First-principles data

* monoclinic CuRhI6 (C2/m): r2SCAN+D3(BJ) mean Rh-site bond distance (CN = 6) 2.667 Å
* monoclinic Ca2RhZnO6 (C2/m): r2SCAN mean Rh-site bond distance (CN = 6) 1.927 Å
* monoclinic Rh2I5Br (Cm): r2SCAN+rVV10 mean Rh-site bond distance (CN = 6) 2.641 Å